Calculated properties

Ta-on-Ru substitutional defect at a CsCl-type RuAl Σ5 (310)[001] symmetric tilt CSL boundary, solute coverage 3.55 atoms/nm² / r²SCAN + Landauer transport (remark: this method missed its lab check on pure metals' clean boundaries; may not be converged) / segregation-induced change in GB specific resistance 0.57 fΩ m² / specific resistance 2.96 fΩ m² / electron reflection coefficient R (mean) 79.5 % / Landauer conductance per unit area 0.2681 ×10¹⁵ S/m²
N at the Σ3 (112)[1-10] symmetric tilt grain boundary in fcc Rh, interstitial, 5.65 solute atoms per nm² / LAK + Landauer transport (remark: the same calculation in r2SCAN missed its lab check on pure metals' clean boundaries; the solute changed the boundary's structure; may not be converged) / segregation-induced change in GB specific resistance 0.093 fΩ m² / specific resistance 0.440 fΩ m² / electron reflection coefficient R (mean) 50.7 % / Landauer conductance per unit area 1.151 ×10¹⁵ S/m²
Ti at the (11-23)[1-100] symmetric tilt boundary in hexagonal close-packed Ru, substitutional solute on the Ru site, 3.63 atoms nm⁻² / PBEsol + Landauer transport (remark: the same calculation in r2SCAN missed its lab check on pure metals' clean boundaries; may not be converged) / segregation-induced change in GB specific resistance 0.003 fΩ m² / specific resistance 0.650 fΩ m² / electron reflection coefficient R (mean) 52.9 % / Landauer conductance per unit area 0.8142 ×10¹⁵ S/m²
O on an interstitial site of the asymmetric 48.9° Σ51 grain boundary (1 -4 0)/(-10 -2 7) in bcc Mo, MLIP stability rank 23/121 (rank 1 most stable), solute coverage 0.81 atoms/nm² / PBEsol + Landauer transport (remark: the same calculation in r2SCAN missed its lab check on pure metals' clean boundaries) / segregation-induced change in GB specific resistance 0.018 fΩ m² / specific resistance 0.999 fΩ m² / average electron reflection coefficient, incident from the (1 -4 0) grain 56.7 % / average electron reflection coefficient, incident from the (-10 -2 7) grain 54.5 % / Landauer conductance per unit area 0.5563 ×10¹⁵ S/m²
Zn at the fcc Cu Σ13(320)[001] STGB, substitutional solute on the Cu site, 4.34 atoms nm⁻² / r²SCAN + Landauer transport (remark: this method missed its lab check on pure metals' clean boundaries; may not be converged) / segregation-induced change in GB specific resistance -0.005 fΩ m² / specific resistance 0.113 fΩ m² / electron reflection coefficient R (mean) 11.6 % / Landauer conductance per unit area 1.030 ×10¹⁵ S/m²
O at the Σ11 (113)[1-10] symmetric tilt grain boundary in fcc Ir, substituting for Ir, 1.17 solute atoms per nm² / LAK + Landauer transport (remark: the same calculation in r2SCAN missed its lab check on pure metals' clean boundaries; may not be converged) / segregation-induced change in GB specific resistance 0.077 fΩ m² / specific resistance 0.377 fΩ m² / electron reflection coefficient R (mean) 43.0 % / Landauer conductance per unit area 1.141 ×10¹⁵ S/m²
S substituting for Si at the Σ3 (112)[1-10] symmetric tilt grain boundary in fluorite CoSi2, solute coverage 0.96 atoms/nm² / r²SCAN + Landauer transport (remark: this method missed its lab check on pure metals' clean boundaries; may not be converged) / segregation-induced change in GB specific resistance -0.26 fΩ m² / specific resistance 1.45 fΩ m² / electron reflection coefficient R (mean) 54.0 % / Landauer conductance per unit area 0.3728 ×10¹⁵ S/m²
interstitial C at the Σ5 (310)[001] symmetric tilt grain boundary in CsCl-type NiAl, 1.29 solute atoms per nm² / PBEsol + Landauer transport (remark: the same calculation in r2SCAN missed its lab check on pure metals' clean boundaries) / segregation-induced change in GB specific resistance 0.142 fΩ m² / specific resistance 0.698 fΩ m² / electron reflection coefficient R (mean) 41.3 % / Landauer conductance per unit area 0.5911 ×10¹⁵ S/m²